DFT results

1. ordered Ga₀.₅In₀.₅N (R-3m): TPSS (remark: doubtful) hole effective mass (harmonic mean over directions) 0.598 mₑ
2. K₂TaBiO₆ (P4/mmm): MACE-MPA-0 (machine-learned potential) average volume per atom 14 Å³/atom